Task: estimate the LDA result for an antiparallel bilayer of CdI2-type ZnBr2 on HfSe2 sliding from AbC AcB to AbC BaC stacking (stacking order: bottom → top, anions: uppercase, in-plane lattices: strained to match) (remark: not checked against measurements).
Answer: peak interlayer shear stress out of AbC AcB stacking 349 MPa

Q: What does LDA give for a bilayer of MoSiGeN4 (N-Si-N-Mo-N-Ge-N from the bottom) sliding from AbBcBbA BcCaCcB to AbBcBbA CaAbAaC stacking (anion positions in capital letters, lowest atomic plane first) (remark: not checked against measurements)?
A: The peak interlayer shear stress (out of AbBcBbA CaAbAaC stacking) is 576 MPa.

Q: What does LDA give for a bilayer of PtSSe (Se-Pt-S from the bottom) on H-MoTe2 sliding from AbA BaC to AbA CbA stacking (sites lettered from the bottom, anions in capitals, strained to a common lattice) (remark: not checked against measurements)?
A: The peak interfacial shear stress for layers sliding out of the AbA BaC configuration is 694 MPa.

Task: estimate the r2SCAN+rVV10 result for a bilayer of GaSe-type Ga2SeTe (Te-Ga-Ga-Se from the bottom) on GaSe-type Ga2SeTe (Se-Ga-Ga-Te from the bottom) sliding from AbbA BccB to AbbA CaaC stacking (sites lettered from the bottom, anions in capitals) (remark: not checked against measurements; the shear stress is rough).
Answer: ideal interlayer shear strength 254 MPa

Task: estimate the r2SCAN+rVV10 result for a bilayer of GaSe-type GaInTe2 (Te-Ga-In-Te from the bottom) on GaSe-type GaInTe2 (Te-In-Ga-Te from the bottom) sliding from AbbA BccB to AbbA CaaC stacking (anion positions in capital letters, lowest atomic plane first) (remark: not checked against measurements; the shear stress is rough).
Answer: ideal interlayer shear strength 295 MPa

Task: estimate the optB86b-vdW result for a bilayer of α-In2Se3-type Ga2S3 (fourfold side down) sliding from AbBcA BaAcB to AbBcA CbBaC stacking (anion positions in capital letters, lowest atomic plane first) (remark: not checked against measurements).
Answer: peak interlayer shear stress (out of AbBcA BaAcB stacking) 322 MPa